amorphous Se0.8As0.2
functional: r2SCAN with HSE06's shift
remark: a learned potential made the glass; this method failed a lab check: Tauc gap, between like materials
calculated Tauc gap: 1.52 eV

amorphous Si67B19Al14 oxynitride with 60% N
functional: r2SCAN with HSE06's shift
remark: a learned potential made the glass
calculated Tauc gap: 4.83 eV
refractive index at 633 nm: 1.799

amorphous Si0.75Ti0.25O2
functional: r2SCAN with HSE06's shift
remark: a learned potential made the glass
calculated Tauc gap: 4.95 eV
refractive index at 633 nm: 1.623

amorphous SiAlCaOxNy (Si:Al:Ca = 50:35:15, O:N = 78:22)
functional: r2SCAN with HSE06's shift
remark: a learned potential made the glass
calculated Tauc gap: 5.50 eV
refractive index at 633 nm: 1.690

amorphous Si0.85B0.15O1.925
functional: r2SCAN with HSE06's shift
remark: a learned potential made the glass
calculated Tauc gap: 8.48 eV
refractive index at 633 nm: 1.447

amorphous Ta0.5Pb0.35Ti0.15O1.9
functional: r2SCAN with HSE06's shift
remark: a learned potential made the glass
calculated Tauc gap: 4.04 eV
refractive index at 633 nm: 2.208

amorphous Bi0.63Al0.24Zn0.13O1.435
functional: r2SCAN with HSE06's shift
remark: a learned potential made the glass
calculated Tauc gap: 3.28 eV
refractive index at 633 nm: 2.271

amorphous B0.39Li0.3Si0.26P0.05O1.38
functional: r2SCAN with HSE06's shift
remark: a learned potential made the glass
calculated Tauc gap: 7.36 eV
refractive index at 633 nm: 1.512

amorphous AlSiOxNy (Al:Si = 70:30, O:N = 50:50)
functional: r2SCAN with HSE06's shift
remark: a learned potential made the glass
calculated Tauc gap: 4.64 eV
refractive index at 633 nm: 1.863

amorphous As0.46Sb0.24Te0.25Se0.05
functional: r2SCAN with HSE06's shift
remark: a learned potential made the glass; this method failed a lab check: Tauc gap, between like materials
calculated Tauc gap: 0.573 eV

amorphous MgSiOxNy (Mg:Si = 50:50, O:N = 85:15)
functional: r2SCAN with HSE06's shift
remark: a learned potential made the glass
calculated Tauc gap: 5.37 eV
refractive index at 633 nm: 1.661

amorphous HfAlOxNy (Hf:Al = 55:45, O:N = 50:50)
functional: r2SCAN with HSE06's shift
remark: a learned potential made the glass
calculated Tauc gap: 3.73 eV
refractive index at 633 nm: 2.247

amorphous Zr55Bi45 oxide
functional: r2SCAN with HSE06's shift
remark: a learned potential made the glass
calculated Tauc gap: 3.62 eV
refractive index at 633 nm: 2.320

amorphous Nb81Bi19 oxide
functional: r2SCAN with HSE06's shift
remark: a learned potential made the glass
calculated Tauc gap: 3.95 eV

amorphous Zr0.78Nb0.17Al0.05O2.06
functional: r2SCAN with HSE06's shift
remark: a learned potential made the glass
calculated Tauc gap: 4.57 eV
refractive index at 633 nm: 2.168

amorphous Ta0.5Bi0.36Ti0.14O2.07
functional: r2SCAN with HSE06's shift
remark: a learned potential made the glass
calculated Tauc gap: 4.09 eV
refractive index at 633 nm: 2.216

amorphous Zr60Bi40 oxide
functional: r2SCAN with HSE06's shift
remark: a learned potential made the glass
calculated Tauc gap: 3.78 eV
refractive index at 633 nm: 2.291

amorphous S0.4Ge0.3Se0.2P0.1
functional: r2SCAN with HSE06's shift
remark: a learned potential made the glass; this method failed a lab check: Tauc gap, between like materials
calculated Tauc gap: 1.87 eV

amorphous AlSiMgZrOxNy (Al:Si:Mg:Zr = 36:31:17:16, O:N = 50:50)
functional: r2SCAN with HSE06's shift
remark: a learned potential made the glass
calculated Tauc gap: 3.79 eV
refractive index at 633 nm: 1.977

amorphous Ge0.06As0.44Se0.37S0.13
functional: r2SCAN with HSE06's shift
remark: a learned potential made the glass; this method failed a lab check: Tauc gap, between like materials
calculated Tauc gap: 1.45 eV

amorphous Ge0.47Te0.43S0.1
functional: r2SCAN with HSE06's shift
remark: a learned potential made the glass; this method failed a lab check: Tauc gap, between like materials
calculated Tauc gap: 0.286 eV

amorphous SiMgOxNy (Si:Mg = 64:36, O:N = 80:20)
functional: r2SCAN with HSE06's shift
remark: a learned potential made the glass
calculated Tauc gap: 5.55 eV
refractive index at 633 nm: 1.671

amorphous Ge0.18S0.82
functional: r2SCAN with HSE06's shift
remark: a learned potential made the glass; this method failed a lab check: Tauc gap, between like materials
calculated Tauc gap: 2.39 eV

amorphous SiBAlOxNy (Si:B:Al = 67:17:16, O:N = 54:46)
functional: r2SCAN with HSE06's shift
remark: a learned potential made the glass
calculated Tauc gap: 5.36 eV
refractive index at 633 nm: 1.762

amorphous Si0.51Ti0.25La0.18Zr0.06O1.91
functional: r2SCAN with HSE06's shift
remark: a learned potential made the glass
calculated Tauc gap: 4.66 eV
refractive index at 633 nm: 1.826

amorphous HfSiOxNy (Hf:Si = 88:12, O:N = 50:50)
functional: r2SCAN with HSE06's shift
remark: a learned potential made the glass
calculated Tauc gap: 3.29 eV
refractive index at 633 nm: 2.424

amorphous Si69B31 oxynitride with 45% N
functional: r2SCAN with HSE06's shift
remark: a learned potential made the glass
calculated Tauc gap: 5.22 eV
refractive index at 633 nm: 1.706

amorphous LaZrOxNy (La:Zr = 60:40, O:N = 90:10)
functional: r2SCAN with HSE06's shift
remark: a learned potential made the glass
calculated Tauc gap: 3.86 eV
refractive index at 633 nm: 2.182

amorphous SiMgOxNy (Si:Mg = 95:5, O:N = 87:13)
functional: r2SCAN with HSE06's shift
remark: a learned potential made the glass
calculated Tauc gap: 6.53 eV
refractive index at 633 nm: 1.556

amorphous Al0.72Pb0.28O1.36
functional: r2SCAN with HSE06's shift
remark: a learned potential made the glass
calculated Tauc gap: 3.72 eV
refractive index at 633 nm: 1.900

amorphous Ta77Nb23 oxide
functional: r2SCAN with HSE06's shift
remark: a learned potential made the glass
calculated Tauc gap: 4.37 eV
refractive index at 633 nm: 2.123

amorphous Ti0.69Nb0.19Bi0.12O2.035
functional: r2SCAN with HSE06's shift
remark: a learned potential made the glass
calculated Tauc gap: 3.88 eV
refractive index at 633 nm: 2.396